Calculated properties

* IrLaSi3 [No. 107], -1% isotropic strain within the (001) plane: DFT (r2SCAN) lowest ω_opt(Γ) (< 0 if imaginary) 118.0 cm^-1
* SnCd2Li4GeS8 [No. 6]: DFT (r2SCAN) minimum first-shell distance around Ge 2.220 Å, longest Ge bond length in the first coordination shell 2.232 Å
* Sn2CdMgAs4 [No. 82]: PET-OMat-S+D3(BJ) (machine-learned potential) lowest ω_opt(Γ) (< 0 if imaginary) 39.51 cm^-1
* wurtzite GaP [No. 186]: DFT (LDA) energy relative to zinc blende 8.67 meV/atom
* AlSb: DFT (PBE) energy relative to wurtzite -8.45 meV/atom
* Ni3Mn2La [No. 191]: DFT (r2SCAN) net spin moment 1.4 Bohr magnetons per atom
* CoMnNa2As2 [No. 115], -1.6% isotropic strain within the (110) plane: MACE-MPA-0 (machine-learned potential) cell volume per atom 18 Å^3/atom
* MoTe2, sheet, +4.8% uniaxial strain along a shortest lattice vector, other dimensions held: Stillinger-Weber (force field) ΔE vs. the undeformed cell 21.22 meV/atom, uniaxial stress as force per unit width (positive for tension) 3.707 N/m
* Pd5VBr2, 2D form: DFT (r2SCAN) net spin moment 0.1 Bohr magnetons per atom
* Hf3Zr2CN4 [Immm]: DFT (PBEsol) cell volume per atom 12 Å^3/atom
* Sn2CGe [No. 160], +1.5% isotropic strain within the (0001) plane: DFT (LDA) (remark: doubtful) Fermi velocity averaged over the Fermi surface 4.307 10⁵ m/s
* BaCaGa4O8 [Imm2]: HSE06@PBE calculated energy band gap 4.9 eV
* Al2GaInO6 [No. 146]: PBE+D3 calculated energy band gap 3.0 eV
* NbCeBaNaO6 [No. 216]: DFT (LDA) (remark: doubtful: it includes the strain energy of another functional's geometry) ΔEf -3.2 eV per atom
* Al5Cu2NiCo2 [No. 99]: DFT (PBEsol) cell parameter a 2.855 Å, c-axis lattice parameter 14.73 Å, theoretical density 6.067 g/cm^3, mean nearest-neighbor separation 2.475 Å, minimum first-shell distance around Cu 2.552 Å, longest Cu bond length in the first coordination shell 3.012 Å
* Ti3Sr2BaO9 [No. 123], -1.5% uniaxial deformation along [110]: DFT (PBEsol) average electron effective mass 0.54 m_0
* VTiCN [No. 160]: DFT (LDA) density of states N(E) averaged over approximately EF ± 0.2 eV 0.426 states/eV per atom, Fermi velocity averaged over the Fermi surface 4.214 10⁵ m/s
* InGaTe2 [I222]: SevenNet-0 (machine-learned potential) (remark: doubtful: it relaxed to a cell whose proportions differ from the given one's by over 8%) cell volume per atom 32 Å^3/atom
* HfSeTe [No. 164]: PBE+D3(BJ) cell volume per atom 27 Å^3/atom
* SnSiSe4 [F-43m]: MACE-MPA-0 (machine-learned potential) (remark: without LO-TO splitting) highest-frequency Γ mode without LO–TO splitting 310 cm^-1
* ordered Ge0.875Si0.125 [No. 25], -1.5% isotropic strain within the (100) plane: DFT (PBE) cell volume per atom 23 Å^3/atom
* GaS, 2D form, biaxially strained in plane by +1.5%: PBE0@PBE calculated energy band gap 3.6 eV
* MgGeSn4O6 [No. 99], external pressure of 1.5 GPa: DFT (LDA) average electron effective mass 0.31 m_0
* PdNiGeSi [P4mm]: DFT (PBEsol) density of states N(E) averaged over approximately EF ± 0.2 eV 0.293 states/eV per atom, Fermi velocity averaged over the Fermi surface 6.549 10⁵ m/s
* BaSb2 [No. 205]: PET-OMat-S (machine-learned potential) (remark: without LO-TO splitting) highest-frequency Γ mode without LO–TO splitting 204 cm^-1
* Co3PtPd2O6 [No. 12], +1.5% isotropic strain within the (010) plane: PW91 density of states N(E) averaged over approximately EF ± 0.4 eV 0.293 states/eV per atom
* Ga3P2Bi [No. 119]: DFT (PBE) cell parameter a 4.101 Å, c-axis lattice parameter 17.52 Å, theoretical density 5.410 g/cm^3, mean nearest-neighbor separation 2.480 Å
* Hf2Ge [I4/mcm], +1% biaxial strain in the (001) plane: DFT (PBE) density of states N(E) averaged over approximately EF ± 0.2 eV 0.402 states/eV per atom, average in-plane normal stress (+ tensile, − compressive) 2.657 GPa
* ordered InSe0.625S0.375 [No. 6]: DFT (LDA) (remark: doubtful: it includes the strain energy of another functional's geometry) ΔEf -0.6 eV per atom
* Co2Ni3Si10 [Immm]: DFT (r2SCAN) (remark: doubtful: the average over energy may be far from the value at the Fermi level itself, and can even change the other way) density of states N(E) averaged over approximately EF ± 0.4 eV 0.145 states/eV per atom
* BiKO2 [No. 166], external pressure of 10 GPa: PET-MAD-S 1.6 (machine-learned potential) (remark: without LO-TO splitting) highest-frequency Γ mode without LO–TO splitting 454 cm^-1
* ordered In0.5Ga0.5N [No. 8], [010] axis strained by -1.5%, remaining dimensions unchanged: GFN1-xTB (tight binding) ΔE vs. the undeformed cell 1.452 meV/atom, stress along the uniaxial loading direction (positive for tension) -2.130 GPa